| Compound | System | Theory | Remark | ΔE<sub>B</sub>(In 3d) with respect to the pristine-film In average [eV] |
|---|---|---|---|---|
| amorphous phase of InGaZnO<sub>4</sub> (270 K/ps quench) | In atom (neighbours O at 2.03, 2.05, 2.21, 2.25 and 2.31 Å; nearest metal Ga at 2.88 Å; 2.4 Å from the defect) at an O vacancy (charge +2; the missing O was bonded to 2 In and 2 Zn; nearest metals In at 2.2 Å, In at 2.4 Å, Zn at 2.7 Å, Zn at 2.9 Å and Zn at 3.1 Å) | HSE06 ΔSCF on r2SCAN geometries | not checked against measurements; a learned potential made the glass; without the cell's charged background, about 0.2 eV higher per unit of positive charge | 0.62 |